First-principles data

When the RhCo (10-10) surface (P-3m1) (6.8 Å film) is calculated with r²SCAN (remark: doubtful: this method may have relaxed the cell to another structure than the given one), the E_surf is 2.42 J/m^2. When the BaZnGe (11-20) surface (P63/mmc) (8.8 Å film) is calculated with PBEsol+D3(BJ) (remark: doubtful: it includes the strain energy of another functional's geometry), the E_surf is 1.04 J/m^2. We ran HISS on the (11-20) surface of Hg3ZnTe4 (R3m) (4.5 Å film) (remark: doubtful: it includes the strain energy of another functional's geometry) and found that its E_surf is 0.14 J/m^2. When the BaAgInP2 (001) surface (C2/m) (9.1 Å film) is calculated with PBEsol, the E_surf is 0.33 J/m^2. When the Y2RuCo (110) surface (Fm-3m) (14.1 Å film) is calculated with HSE06 (remark: doubtful: it includes the strain energy of another functional's geometry), the E_surf is 1.74 J/m^2. We ran LDA on the MoP2 (100) surface (Cmc21) (4.7 Å film) (remark: doubtful: it includes the strain energy of another functional's geometry) and found that its E_surf is 2.68 J/m^2. When the HNiOCl (010) surface (R3m) (6.5 Å film) is calculated with SevenNet-l3i5 (machine-learned potential), the E_surf is 0.46 J/m^2. When the Ag4Cu5 (001) surface (P-1) (5.8 Å film) is calculated with r²SCAN, the E_surf is 1.16 J/m^2. When the Y2Ni2Sn (010) surface (Immm) (11.1 Å film) is calculated with HSE12 (remark: doubtful: it includes the strain energy of another functional's geometry), the E_surf is 1.28 J/m^2. When the (101) surface of NbIr (P4/mmm) (11.4 Å film) is calculated with HSE06 (remark: doubtful: it includes the strain energy of another functional's geometry), the E_surf is 2.29 J/m^2. We ran LDA on the (11-20) surface of SrGeF6 (R-3m) (3.6 Å film) (remark: doubtful: it includes the strain energy of another functional's geometry) and found that its E_surf is 0.35 J/m^2. When the (110) surface of B-Ta2O5 (C2/c) (9.1 Å film) is calculated with HSEsol (remark: doubtful: it includes the strain energy of another functional's geometry), the E_surf is 1.14 J/m^2. When the Cd3Zn2S3Se2 (100) surface (Imm2) (6.0 Å film) is calculated with PBEsol, the E_surf is 0.44 J/m^2. We ran r2SCAN+rVV10 on the V2MoCr (110) surface (P4/mmm) (6.3 Å film) and found that its E_surf is 3.35 J/m^2. When the (110) surface of Y3Cu4Zn2 (C2/m) (15.5 Å film) is calculated with PBEsol, the E_surf is 1.29 J/m^2. When the InGa4As4Sb (100) surface (Imm2) (8.3 Å film) is calculated with PET-OMAD-S (machine-learned potential), the E_surf is 0.56 J/m^2. We ran HISS on the La2WN4 (010) surface (Fddd) (10.6 Å film) (remark: doubtful: it includes the strain energy of another functional's geometry) and found that its E_surf is 1.37 J/m^2. When the Sc2Cu2Sn (100) surface (P4/mbm) (7.1 Å film) is calculated with r2SCAN+SOC, the E_surf is 1.48 J/m^2. When the AgAlSe2 (10-10) surface (R-3m) (5.4 Å film) is calculated with LDA (remark: doubtful: it includes the strain energy of another functional's geometry), the E_surf is 0.83 J/m^2. We ran r2SCAN+D3(BJ)-ATM on the ScIn2N3 (10-10) surface (P-3m1) (5.6 Å film) and found that its E_surf is 2.87 J/m^2. When the (100) surface of Sr5O4 (I4/m) (8.2 Å film) is calculated with HISS+SOC (remark: doubtful: it includes the strain energy of another functional's geometry), the E_surf is 0.62 J/m^2. When the (100) surface of TiGeO4 (I-4m2) (5.6 Å film) is calculated with MACE-MPA-0 (machine-learned potential), the E_surf is 0.71 J/m^2. When the (100) surface of Ti4Nb4Zn (I4/mmm) (4.7 Å film) is calculated with HSE06 (remark: doubtful: it includes the strain energy of another functional's geometry), the E_surf is 2.11 J/m^2. When the (001) surface of Co5Se8 (F-43m) (4.8 Å film) is calculated with LDA (remark: doubtful: it includes the strain energy of another functional's geometry), the E_surf is 0.44 J/m^2. When the ZrNiCuAl (11-20) surface (P-6m2) (4.1 Å film) is calculated with EAM (force field), the E_surf is 1.49 J/m^2. We ran AM05 on the CsIF6 (11-20) surface (R-3) (12.2 Å film) (remark: doubtful: it includes the strain energy of another functional's geometry) and found that its E_surf is 0.17 J/m^2. When the anti-Ruddlesden-Popper Na4OI2 (100) surface (4.6 Å film) is calculated with r2SCAN+D4, the E_surf is 0.32 J/m^2. When the MoGeSi (100) surface (P4/nmm) (8.5 Å film) is calculated with PBEsol, the E_surf is 2.25 J/m^2. When the (100) surface of PtCu2Al (I-4m2) (7.5 Å film) is calculated with rev-vdW-DF2 (remark: doubtful: it includes the strain energy of another functional's geometry), the E_surf is 1.83 J/m^2. We ran vdW-DF-C09 on the LaIrIn4 (001) surface (Pmma) (7.4 Å film) (remark: doubtful: it includes the strain energy of another functional's geometry) and found that its E_surf is 1.21 J/m^2. When the CsIrS2 (11-20) surface (P63/mmc) (5.6 Å film) is calculated with HSE06 (remark: doubtful: it includes the strain energy of another functional's geometry), the E_surf is 0.72 J/m^2. When the CaAs2 (001) surface (Pnma) (5.2 Å film) is calculated with HISS (remark: doubtful: it includes the strain energy of another functional's geometry), the E_surf is 0.68 J/m^2.